Simulation summary

## ordered Hf0.6Zr0.4S0.8Se1.2, substitutional Bi on the Hf site (next to 6 Se) in a sheet, 1-in-6 replacement
r2SCAN+rVV10 results
remark: doubtful: the moment doesn't fit the electron count, so bands are partly filled on this k-mesh
cell spin magnetic moment: 0.667 Bohr magnetons
maximum local spin moment: 0.108 Bohr magnetons

## Ga3 Ir1 Y2 (No. 194), substitutional Ge on the Ga site, 1-in-18 replacement
r2SCAN results
density of electronic states g(E) within roughly 0.4 eV on either side of the Fermi level: 0.528 states/eV per atom